ensemble Monte Carlo (on r2SCAN's valleys corrected by HSE06, with an input set by hand) predicts that ordered Mg$_{0.5}$Cd$_{0.25}$Zn$_{0.25}$O in No. 31 (bands: hse06, direction: fastest, kelvin: 300, field: 300, length: 50, mass: 0.278, screening: 0.1357) (remark: with an input chosen by hand) has a peak drift velocity v$_{p}$ of electrons of 2.40 10⁷ cm/s, an E-field to attain 90% of max. electron velocity of 290 kV/cm, a v$_{drift}$ (electrons, F = 300 kV/cm) of 2.22 10⁷ cm/s, an average electron energy at 300 kV/cm of 0.278 eV, a transient electron drift velocity averaged over the initial 50 nm at 300 kV/cm of 2.10 10⁷ cm/s and a Monte Carlo electron mobility along the field of 320 cm² V⁻¹ s⁻¹.
ensemble Monte Carlo (on r2SCAN's valleys corrected by HSE06) gives Zn$_{2}$In$_{2}$O$_{5}$ in No. 160 (remark: with imaginary phonons left out) a peak drift velocity v$_{p}$ of electrons of 2.53 10⁷ cm/s, an E-field to attain 90% of max. electron velocity of 210 kV/cm, a Monte Carlo electron mobility along the field of 240 cm² V⁻¹ s⁻¹, an average electron energy at 300 kV/cm of 1.312 eV, a transient electron drift velocity averaged over the initial 50 nm at 300 kV/cm of 2.62 10⁷ cm/s and a v$_{drift}$ (electrons, F = 300 kV/cm) of 2.51 10⁷ cm/s.
ensemble Monte Carlo (on r2SCAN's valleys corrected by HSE06, with an input set by hand) predicts that scheelite strontium tungstate in No. 88 (bands: hse06, direction: fastest, kelvin: 300, field: 300, length: 50, screening: 0.046) (remark: with an input chosen by hand) has a peak drift velocity v$_{p}$ of electrons of 0.44 10⁷ cm/s, an E-field to attain 90% of max. electron velocity of 1500 kV/cm, an electron velocity roll-off from the peak field E$_{p}$ to 2E_p of 3 %, a v$_{drift}$ (electrons, F = 300 kV/cm) of 0.19 10⁷ cm/s, an average electron energy at 300 kV/cm of 0.051 eV and a transient electron drift velocity averaged over the initial 50 nm at 300 kV/cm of 0.187 10⁷ cm/s.
ensemble Monte Carlo (on r2SCAN's valleys corrected by HSE06, with an input set by hand) predicts that AuAlTe$_{2}$ in No. 72 (bands: hse06, direction: fastest, kelvin: 300, field: 100, length: 50, mass: 0.086) (remark: with an input chosen by hand) has a peak drift velocity v$_{p}$ of electrons of 1.81 10⁷ cm/s, an E-field to attain 90% of max. electron velocity of 7.0 kV/cm, an electric field at peak electron drift velocity of 10 kV/cm, an electron velocity roll-off from the peak field E$_{p}$ to 2E_p of 35 %, a v$_{drift}$ (electrons, F = 100 kV/cm) of 0.42 10⁷ cm/s and an average electron energy at 100 kV/cm of 0.620 eV.
ensemble Monte Carlo (on r2SCAN's valleys corrected by HSE06, with an input set by hand) predicts that calcium pyroantimonate in No. 74 (bands: hse06, direction: fastest, kelvin: 300, field: 100, length: 50, mass: 0.4) (remark: with an input chosen by hand) has a peak drift velocity v$_{p}$ of electrons of 1.856 10⁷ cm/s, an E-field to attain 90% of max. electron velocity of 630 kV/cm, a v$_{drift}$ (electrons, F = 100 kV/cm) of 0.56 10⁷ cm/s, an average electron energy at 100 kV/cm of 0.046 eV, a transient electron drift velocity averaged over the initial 50 nm at 100 kV/cm of 0.54 10⁷ cm/s and a Monte Carlo electron mobility along the field of 68 cm² V⁻¹ s⁻¹.
ensemble Monte Carlo (on r2SCAN's valleys corrected by HSE06) gives chalcopyrite lithium gallium telluride in No. 122 a peak drift velocity v$_{p}$ of electrons of 0.29 10⁷ cm/s, an E-field to attain 90% of max. electron velocity of 190 kV/cm, a Monte Carlo electron mobility along the field of 32 cm² V⁻¹ s⁻¹, an average electron energy at 20 kV/cm of 0.058 eV, a transient electron drift velocity averaged over the initial 50 nm at 20 kV/cm of 0.06 10⁷ cm/s and a v$_{drift}$ (electrons, F = 20 kV/cm) of 0.0614 10⁷ cm/s.
ensemble Monte Carlo (on r2SCAN's valleys corrected by HSE06, with an input set by hand) gives CsMg4P3 in P4/mmm (bands: hse06, direction: fastest, kelvin: 300, field: 100, length: 50, height: 0.6) (remark: with an input chosen by hand) a peak drift velocity v$_{p}$ of electrons of 1.294 10⁷ cm/s, an E-field to attain 90% of max. electron velocity of 130 kV/cm, an electron velocity roll-off from the peak field E$_{p}$ to 2E_p of 16 %, a v$_{drift}$ (electrons, F = 100 kV/cm) of 0.94 10⁷ cm/s, an average electron energy at 100 kV/cm of 0.096 eV and a transient electron drift velocity averaged over the initial 50 nm at 100 kV/cm of 0.86 10⁷ cm/s.
ensemble Monte Carlo (on r2SCAN's valleys corrected by HSE06) gives monoclinic gallium telluride (remark: with couplings borrowed from higher states) a peak drift velocity v$_{p}$ of electrons of 0.56 10⁷ cm/s, an E-field to attain 90% of max. electron velocity of 25 kV/cm, a Monte Carlo electron mobility along the field of 330 cm² V⁻¹ s⁻¹, an average electron energy at 20 kV/cm of 0.065 eV, a transient electron drift velocity averaged over the initial 50 nm at 20 kV/cm of 0.46 10⁷ cm/s and a v$_{drift}$ (electrons, F = 20 kV/cm) of 0.471 10⁷ cm/s.
ensemble Monte Carlo (on r2SCAN's valleys corrected by HSE06) predicts that AuIn$_{3}$O$_{6}$ in No. 12 (bands: hse06, direction: fastest, kelvin: 300, field: 280, length: 50) has a peak drift velocity v$_{p}$ of electrons of 2.24 10⁷ cm/s, an E-field to attain 90% of max. electron velocity of 160 kV/cm, a v$_{drift}$ (electrons, F = 280 kV/cm) of 2.23 10⁷ cm/s, an average electron energy at 280 kV/cm of 0.374 eV, a transient electron drift velocity averaged over the initial 50 nm at 280 kV/cm of 2.36 10⁷ cm/s and a Monte Carlo electron mobility along the field of 340 cm² V⁻¹ s⁻¹.
ensemble Monte Carlo (on r2SCAN's valleys corrected by HSE06, with an input set by hand) gives Ruddlesden-Popper barium orthostannate (bands: hse06, direction: fastest, kelvin: 300, field: 300, length: 50, deformation: 0.5) (remark: with an input chosen by hand) a peak drift velocity v$_{p}$ of electrons of 1.80 10⁷ cm/s, an E-field to attain 90% of max. electron velocity of 410 kV/cm, a v$_{drift}$ (electrons, F = 300 kV/cm) of 1.32 10⁷ cm/s, an average electron energy at 300 kV/cm of 0.093 eV, a transient electron drift velocity averaged over the initial 50 nm at 300 kV/cm of 1.27 10⁷ cm/s and a Monte Carlo electron mobility along the field of 87 cm² V⁻¹ s⁻¹.
ensemble Monte Carlo (on r2SCAN's valleys corrected by HSE06) gives Ag2BeSnS4 in I-4 (bands: hse06, direction: fastest, kelvin: 300, field: 20, length: 50) a peak drift velocity v$_{p}$ of electrons of 1.60 10⁷ cm/s, an E-field to attain 90% of max. electron velocity of 46 kV/cm, an electric field at peak electron drift velocity of 66 kV/cm, an electron velocity roll-off from the peak field E$_{p}$ to 2E_p of 23 %, a v$_{drift}$ (electrons, F = 20 kV/cm) of 0.843 10⁷ cm/s and an average electron energy at 20 kV/cm of 0.055 eV.
ensemble Monte Carlo (on r2SCAN's valleys corrected by HSE06) predicts that AgCd$_{2}$AlTe$_{4}$ in No. 82 (bands: hse06, direction: fastest, kelvin: 300, field: 100, length: 50) has a peak drift velocity v$_{p}$ of electrons of 1.43 10⁷ cm/s, an electron velocity roll-off from the peak field E$_{p}$ to 2E_p of 26 %, a v$_{drift}$ (electrons, F = 100 kV/cm) of 0.59 10⁷ cm/s and a transient electron drift velocity averaged over the initial 50 nm at 100 kV/cm of 3.79 10⁷ cm/s.
ensemble Monte Carlo (on r2SCAN's valleys corrected by HSE06, with an input set by hand) predicts that MgBe$_{2}$N$_{2}$ in No. 164 (bands: hse06, direction: fastest, kelvin: 300, field: 100, length: 50, alpha: 0.73) (remark: with an input chosen by hand) has a peak drift velocity v$_{p}$ of electrons of 1.66 10⁷ cm/s, an E-field to attain 90% of max. electron velocity of 550 kV/cm, an electron velocity roll-off from the peak field E$_{p}$ to 2E_p of 9 %, a v$_{drift}$ (electrons, F = 100 kV/cm) of 0.98 10⁷ cm/s, an average electron energy at 100 kV/cm of 0.058 eV and a transient electron drift velocity averaged over the initial 50 nm at 100 kV/cm of 0.93 10⁷ cm/s.
ensemble Monte Carlo (on r2SCAN's valleys corrected by HSE06) predicts that Cu2ZnSiSe3S in P1 (bands: hse06, direction: fastest, kelvin: 300, field: 20, length: 50) has a peak drift velocity v$_{p}$ of electrons of 1.40 10⁷ cm/s, an E-field to attain 90% of max. electron velocity of 18 kV/cm, an electric field at peak electron drift velocity of 25 kV/cm, an electron velocity roll-off from the peak field E$_{p}$ to 2E_p of 23 %, a v$_{drift}$ (electrons, F = 20 kV/cm) of 1.342 10⁷ cm/s and an average electron energy at 20 kV/cm of 0.105 eV.
ensemble Monte Carlo (on r2SCAN's valleys corrected by HSE06) gives CaLaAlO$_{4}$ in No. 107 a peak drift velocity v$_{p}$ of electrons of 1.67 10⁷ cm/s, an E-field to attain 90% of max. electron velocity of 640 kV/cm, a Monte Carlo electron mobility along the field of 89 cm² V⁻¹ s⁻¹, an average electron energy at 300 kV/cm of 0.068 eV, a transient electron drift velocity averaged over the initial 50 nm at 300 kV/cm of 1.09 10⁷ cm/s and a v$_{drift}$ (electrons, F = 300 kV/cm) of 1.11 10⁷ cm/s.
ensemble Monte Carlo (on r2SCAN's valleys corrected by HSE06) predicts that CaAu2O4 in I41/a (remark: still rising where the simulation ends) has a peak drift velocity v$_{p}$ of electrons of 0.59 10⁷ cm/s.